First-principles data

FeScInS4 in Imma | MS2 (remark: doubtful: it includes the strain energy of another functional's geometry) | mixing energy relative to FeIn2S4 and FeSc2S4 in the Fd-3m structure: 16.72 meV/atom